First-principles data

[DFT-PBE] rhombohedral KO3I (R3m, #160): softest optical mode frequency at q = 0 (negative if unstable) = 83.42 1/cm, average high-frequency dielectric constant = 3.504, orientationally averaged refractive index in the long-wavelength limit = 1.872, birefringence n∥ − n⊥ relative to the optic axis = -0.134; vs observed: KO3I (P1): refractive index 1.8343 (at 589 nm, greatest principal value)
[GFN1-xTB (tight binding)] ordered Si0.375Ge0.625 (Pmm2, #25), +1.5% isotropic strain within the (100) plane: softest optical mode frequency at q = 0 (negative if unstable) = 68.98 1/cm
[DFT-PBEsol] MgSc2GeO6 (P21/c), at 10 GPa: softest optical mode frequency at q = 0 (negative if unstable) = 108.5 1/cm, average high-frequency dielectric constant = 4.585, orientationally averaged refractive index in the long-wavelength limit = 2.141
[DFT (LDA)] ordered Sn0.25Ge0.75 (P-3m1, #164): softest optical mode frequency at q = 0 (negative if unstable) = 40.29 1/cm
[PET-MAD-S 1.6 (machine-learned potential)] ordered Ba0.5Sr0.5Si2 (P2/m, #10): softest optical mode frequency at q = 0 (negative if unstable) = 85.12 1/cm
[DFT-PBEsol] CaPb3 (Pm-3m): softest optical mode frequency at q = 0 (negative if unstable) = 42.22 1/cm
[DFT (r2SCAN)] ordered ZnSe0.5Te0.5 (P3m1, #156): softest optical mode frequency at q = 0 (negative if unstable) = 47.71 1/cm
[PET-MAD-S 1.6+D3(BJ) (machine-learned potential)] ordered In0.5Ga0.5S (P63mc, #186): softest optical mode frequency at q = 0 (negative if unstable) = 23.11 1/cm